First-principles data

[r2SCAN] PdAl in #198, vanadium substitutional on palladium, V doping level: 6.25%: unit-cell parameter a = 4.877 angstrom, average distance from the dopant site to its 13 nearest neighbors = 2.810 angstrom, volume change per atom = 0.787 %
[SG4] Ti2Rh in #139, point defect W_Rh, on 1 of 9 sublattice sites: substitution energy E_sub = 2.09 eV
[r2SCAN] InAlSbAs in P3m1, (11-20) surface, 8.6 Å film: specific surface energy = 0.53 J/m2
[r2SCAN] (110)-oriented Sc2IrPt surface in #123, 4.5-Å-thick slab: mean nearest-neighbour (NN) spacing = 2.657 angstrom, height difference between the highest and lowest nuclei in the film = 2.340 angstrom, minimum nearest-neighbour distance = 2.638 angstrom
[PBEsol] (001)-oriented TiRuO3 surface in #11, 13.4-Å-thick slab: specific surface energy = 0.80 J/m2
[r2SCAN] Hf2TiTe6, point defect v_Te^0 (next to 3 Hf) in a sheet, 27 atoms per supercell: electronic density of states near the Fermi level (within about 0.4 eV) = 0.495 states/eV per atom
[PBEsol] (101)-oriented Zr2BiO2 surface in #139, 7.1-Å-thick slab: IP = 2.52 eV
[HSE06] La3YNi8 in Cm, neutral Ni vacancy (site 1 of 4), 36-atom cell: electronic density of states near the Fermi level (within about 0.4 eV) = 0.443 states/eV per atom